## hydroxylated bixbyite-type Y2O3(111) (3.1 bridging OH nm⁻²), band of the O-H stretch of OH bonded to three Y (one mode per cell) at the reacting site after the step O-H* + MoO2Cl2 → O-MoO2Cl* + HCl, 1.9 nm² surface cell
PBEsol results
remark: such values missed their lab check in r2SCAN+rVV10; the product may have lower forms
harmonic wavenumber: 3712 1/cm

## hexagonal wurtzite ZnO(0001) surface hydroxylated with 5.6 bridge-bonded OH per nm², reaction OH* + EtOH → OEt* + H2O (surface group's replacement), 1.08 nm² supercell
r2SCAN+rVV10 results
remark: the polar slab has an unscreened field; the product isn't quite the equation's
d(Zn-O) of the new bond, product: 2.19 Å
d(H-O) of the new bond, product: 0.96 Å

## conversion of surface-bound (CH3)3CNH2 to surface-bound (CH3)3CNH and one H adatom on Mo(110) with acac preadsorbed at an areal density of 2.3 nm⁻², 1.75 nm² cell, acac: acetylacetonate
rev-vdW-DF2 results
remark: this method missed its lab check on clean surfaces' barriers; the layer has a lower arrangement that the search missed; the barrier may be too high, as the path starts above the reactants' lowest state; any barrier to entering the layer is left out
transition-state energy referenced to the vapor-phase reactant: 0.15 eV

## hydroxylated monoclinic HfO2(001), with 7.6 bridging OH per nm², band of the O-H stretch of hydrogen-bonded OH bonded to two Hf (the higher in wavenumber of 2 such; one mode per cell) at the reacting site before the step O-H* + O-HfCl3* → (O)2HfCl2* + HCl (earlier: HfCl4 binds at O-H and loses Cl as HCl; one surface proton had also moved), 1.1 nm² cell
PBEsol results
remark: such values missed their lab check in r2SCAN+rVV10
harmonic wavenumber: 3394 1/cm